Computed values

interstitial H in amorphous In2O3 (in cells of 150 atoms), realization no. 1 of the 150-atom cell, electron chemical potential at the CBM, atomic reference ½H2
functional: HSE06
remark: a learned potential made the glass; not checked against measurements
E_f at the most stable site (q = +1): -1.76 eV
lowest formation energy over sites at charge -1, considering only hydride configurations at -1: 1.27 eV

H_i in a-In-W-O (In:W = 5:1), realization no. 2 of the 165-atom cell, electron chemical potential at the CBM, atomic reference ½H2
functional: HSE06 (relaxed in HSE06)
remark: a learned potential made the glass; not checked against measurements
E_f at the most stable site (q = +1): -1.04 eV
lowest formation energy over sites at charge -1, considering only hydride configurations at -1: 0.35 eV

H_i in a-In-Ga-O (In:Ga = 1:5), realization no. 1 of the 180-atom cell, electron chemical potential at the CBM, atomic reference ½H2
functional: HSE06 (relaxed in HSE06)
remark: a learned potential made the glass; not checked against measurements; includes a lasting rearrangement of the glass
formation energy of a hydroxyl with two nearby trapped electrons at the most stable site in charge state -1: 0.33 eV

H_i in a-In-Hf-O (In:Hf = 5:1), realization no. 2 of the 155-atom cell, electron chemical potential at the CBM, atomic reference ½H2
functional: HISS
remark: a learned potential made the glass; not checked against measurements
E_f at the most stable site (q = +1): -0.69 eV
lowest formation energy over sites at charge -1, considering only hydride configurations at -1: 0.55 eV
formation energy of a hydroxyl with two nearby trapped electrons at the most stable site in charge state -1: 0.38 eV

a-In-Ga-Zn-O (In:Ga:Zn = 3:1:2) containing an H_i defect, realization no. 6 of the 168-atom cell, electron chemical potential at the CBM, atomic reference ½H2
functional: HISS
remark: a learned potential made the glass; not checked against measurements
E_f at the most stable site (q = +1): -0.86 eV

a-In-Ga-Zn-O (In:Ga:Zn = 2:1:3) containing an H_i defect, realization no. 1 of the 162-atom cell, electron chemical potential at the CBM, atomic reference ½H2
functional: HISS
remark: a learned potential made the glass; not checked against measurements; includes a lasting rearrangement of the glass
formation energy of a hydroxyl with two nearby trapped electrons at the most stable site in charge state -1: -0.08 eV

amorphous SnO2 containing an H_i defect, realization no. 3 of the 156-atom cell, electron chemical potential at the CBM, atomic reference ½H2
functional: DD-PBE0
remark: a learned potential made the glass; not checked against measurements
E_f at the most stable site (q = +1): -1.49 eV
lowest formation energy over sites at charge -1, considering only hydride configurations at -1: 0.59 eV